{"formula": "Sn₄TeS₇", "sg": "R3m", "xc": "MS1", "remark": "doubtful: it includes the strain energy of another functional's geometry", "formation energy from the elements [eV per atom]": -0.04}
{"formula": "VHfS₃Te", "sg": "P3m1", "xc": "DFT-LDA", "remark": "doubtful: it includes the strain energy of another functional's geometry", "formation energy from the elements [eV per atom]": -1.14}
{"formula": "C₂H₁₂Tl₂N₂", "sg": "P2₁/c", "xc": "r²SCAN+D3(BJ)", "formation energy from the elements [eV per atom]": 0.10}
{"formula": "P₄SeO₇", "sg": "P1̄", "xc": "r²SCAN+D3(BJ)", "remark": "doubtful: it includes the strain energy of another functional's geometry", "formation energy from the elements [eV per atom]": -1.70}
{"formula": "Cr-Pt compound CrPt₂", "sg": "Cmcm", "xc": "GGA-PBEsol", "formation energy from the elements [eV per atom]": -0.17}
{"formula": "KCoF3", "sg": "P4/mmm", "xc": "optB86b-vdW", "formation energy from the elements [eV per atom]": -2.31}
{"formula": "PbZnGe₄N₂", "sg": "P6̄m2", "xc": "rev-vdW-DF2", "remark": "doubtful: it includes the strain energy of another functional's geometry", "formation energy from the elements [eV per atom]": 0.32}
{"formula": "C₃H₅AuFAs", "sg": "P2₁/m", "xc": "DFT-LDA", "remark": "doubtful: it includes the strain energy of another functional's geometry", "formation energy from the elements [eV per atom]": 0.00}
{"formula": "CClN", "sg": "R3m", "xc": "SevenNet-0+D3(BJ) (machine-learned potential)", "formation energy from the elements [eV per atom]": 0.23}
{"formula": "barium cobalt platinum nitride Ba₂CoPtN", "sg": "P4/mmm", "xc": "TM", "remark": "not the ground state; doubtful", "formation energy from the elements [eV per atom]": -0.41}
{"formula": "Co4Pt5", "sg": "I4/mmm", "xc": "rVV10", "remark": "doubtful: it includes the strain energy of another functional's geometry", "formation energy from the elements [eV per atom]": 0.01}
{"formula": "MoTiS₂Te₂", "sg": "P6̄m2", "xc": "DFT-LDA", "remark": "doubtful: it includes the strain energy of another functional's geometry", "formation energy from the elements [eV per atom]": -0.80}
{"formula": "magnesium zirconium tantalum nitride Mg₂ZrTaN₄", "sg": "Imma", "case": "Imma ordering, 46% unlike pairs", "xc": "GGA-PBEsol", "formation energy from the elements [eV per atom]": -1.35}
{"formula": "Ba-La-Au compound Ba₃LaAu₄", "sg": "P4/mmm", "xc": "r²SCAN", "formation energy from the elements [eV per atom]": -0.80}
{"formula": "rubidium zirconium titanium phosphide Rb₄ZrTiP₄", "sg": "I222", "xc": "r²SCAN+SOC", "formation energy from the elements [eV per atom]": -0.84}
{"formula": "Ga₈B₄AsPSb₁₀", "sg": "Cm", "xc": "GGA-PBEsol", "formation energy from the elements [eV per atom]": 0.13}
{"formula": "Hf-Mn-Zn compound Hf₃Mn₅Zn₂", "sg": "Amm2", "xc": "PET-OMat-S (machine-learned potential)", "formation energy from the elements [eV per atom]": -0.05}
{"formula": "VMn2", "sg": "I4/mmm", "xc": "SevenNet-0 (machine-learned potential)", "formation energy from the elements [eV per atom]": -0.17}
{"formula": "Au2SnSb", "sg": "Pmc21", "xc": "mBEEF", "remark": "doubtful: it includes the strain energy of another functional's geometry", "formation energy from the elements [eV per atom]": -0.16}
{"formula": "W2Mo3N5", "sg": "P-6m2", "xc": "RPA@r²SCAN", "formation energy from the elements [eV per atom]": -0.24}
{"formula": "Co2Pt2Cu", "sg": "Imm2", "xc": "GGA-PBEsol", "formation energy from the elements [eV per atom]": 0.01}
{"formula": "indium tin sulfide In₄SnS₄", "sg": "Pa3̄", "xc": "GGA-PBEsol", "formation energy from the elements [eV per atom]": -0.50}
{"formula": "Sb₂AgTe₄", "sg": "P3m1", "xc": "OFR2", "remark": "doubtful: it includes the strain energy of another functional's geometry", "formation energy from the elements [eV per atom]": 0.06}
{"formula": "InHf₄C₂As", "sg": "P6̄m2", "xc": "WC", "remark": "doubtful: it includes the strain energy of another functional's geometry", "formation energy from the elements [eV per atom]": -0.89}
{"formula": "Fe-Ga compound FeGa", "sg": "Pm3̄m", "xc": "r²SCAN", "formation energy from the elements [eV per atom]": 0.09}
{"formula": "Ru-Cu compound Ru₃Cu", "sg": "Pmm2", "xc": "GGA-PBEsol", "formation energy from the elements [eV per atom]": 0.24}
{"formula": "HfZrAg", "sg": "I4mm", "xc": "r²SCAN", "formation energy from the elements [eV per atom]": -0.11}
{"formula": "gallium aluminum phosphide Ga₅Al₃P₈", "sg": "Amm2", "xc": "GGA-PBEsol", "formation energy from the elements [eV per atom]": -0.47}
{"formula": "V-Ni-Cu compound VNi₅Cu₂", "sg": "I4/mmm", "xc": "rMS-RPBEl", "remark": "doubtful: it includes the strain energy of another functional's geometry", "formation energy from the elements [eV per atom]": -0.11}
{"formula": "cesium rubidium calcium hydride CsRbCaH₄", "sg": "Cmcm", "xc": "AM05", "formation energy from the elements [eV per atom]": -0.44}
{"formula": "cesium scandium manganese iodide CsScMnI₆", "sg": "P312", "xc": "r²SCAN", "formation energy from the elements [eV per atom]": -1.47}
{"formula": "platinum palladium selenide Pt₂PdSe₆", "sg": "P3̄1c", "xc": "HSE06+D3(BJ)", "remark": "doubtful: it includes the strain energy of another functional's geometry", "formation energy from the elements [eV per atom]": -0.40}